1. bare noncrystalline HfO2, reaction [C4H9S]* + Hf(NMe2)4 → NMe2* + [C4H9S]Hf(NMe2)3 (Hf(NMe2)4 = tetrakis(dimethylamido)hafnium) at a full inhibitor layer of butanethiol (bound by BuSH → C4H9S* + H*; 0.8 per nm²), 1.19 nm² slab cell, gas phase at 10 Pa: transition-state theory on ωB97M-V//r2SCAN+rVV10 (remark: not checked against measurements; in the adsorbed product the ligand only bridges to the surface; one patch of a glass that a learned potential made; with estimated vibrations) Arrhenius-form activation energy for release of the gaseous product from the surface at 250 °C 1.64 eV, log10 of the rate coefficient for desorption of the gaseous product in s⁻¹ at 250 °C 6.6